Computed values

crystal	symmetry	theory	result
BaGa2O3S	Imm2, orthorhombic	r2SCAN shifted to the HSE06 gap	refractive index n along [100] at λ = 589 nm 1.94; index of refraction for b-polarized light (589 nm) 1.99; refractive index n in the crystallographic c direction at λ = 589 nm 1.96
CrPaO4	Pbcn, orthorhombic	r2SCAN+U	energy offset ΔE to the next same-spin valence band 0.00 eV
SrRh3Si2	P6/mmm, hexagonal	r2SCAN	incompressibility 158 GPa
CsNa2SbCl6	R3, rhombohedral	r2SCAN+rVV10 shifted to the HSE06 gap	long-wavelength refractive index 1.83; ε_inf 3.34; refractive index at 589 nm 1.88; Δn(λ → ∞) 0.018; Δn(589 nm) 0.024; Abbe number 19
MnCu5Ge2	P4/mmm, tetragonal	r2SCAN	C11 173 GPa; C12 93.1 GPa; C13 109 GPa; C33 174 GPa; C44 46.3 GPa; C66 55.7 GPa
Pr2H2SeS	P-3m1	r2SCAN	V/N 18 Å3/atom
InSn3I8	R-3m, rhombohedral	r2SCAN+rVV10	N(E_F) including spin-orbit coupling 0.12 per eV per atom
CaMg6In6	Immm, orthorhombic	r2SCAN	imaginary part of the interband dielectric function at 0.5 eV 148; imaginary part of the interband dielectric function at 0.75 eV 91; imaginary part of the interband dielectric function at 1 eV 53; imaginary part of the interband dielectric function at 1.25 eV 41; imaginary part of the interband dielectric function at 1.5 eV 39; imaginary part of the interband dielectric function at 2 eV 28
LiNpVO6	P-1, triclinic	r2SCAN	net magnetization 0.090 T
NiPdPtGa	Pmmm, orthorhombic	r2SCAN	C11 252 GPa; C12 165 GPa; C13 175 GPa; C22 284 GPa; C23 153 GPa; C33 285 GPa
FeNi2Zn	Pmmm, orthorhombic	r2SCAN	unscreened plasma frequency 6.49 eV; rms band velocity at the Fermi level 6.01 ×10⁵ m/s; ρλ 8.10 ×10⁻¹⁶ Ω m²; ω_p,min 5.80 eV; Drude plasma energy (maximum over directions) 7.06 eV; ρλ product along the best axis 6.76 ×10⁻¹⁶ Ω m²
Sr2PdAg3Sn4	P-4m2, tetragonal	r2SCAN	orbital-resolved DOS at E_F for Sr 4d (eV⁻¹ per Sr atom) 0.46; orbital-resolved DOS at E_F for Pd 4d (eV⁻¹ per Pd atom) 0.35; orbital-resolved DOS at E_F for Ag 4d (eV⁻¹ per Ag atom) 0.074; orbital-resolved DOS at E_F for Sn 5s (eV⁻¹ per Sn atom) 0.070; orbital-resolved DOS at E_F for Sn 5p (eV⁻¹ per Sn atom) 0.58
Cu5PuBr12	C2/m	r2SCAN+U+rVV10	density of electronic states at ε_F 0.28 per eV per atom
Mg3TiRh4	P4/mmm, tetragonal	r2SCAN	E_f -0.7 eV per atom
O3-NaVS2	R-3m	r2SCAN	magnetization M 0.5 μB/atom
K2NpPuBr8	P-1, triclinic	r2SCAN+rVV10	distance between the nearest plutonium and bromine atoms 2.81 angstrom; distance between the nearest neptunium and bromine atoms 2.83 angstrom; distance between the nearest potassium and bromine atoms 3.16 angstrom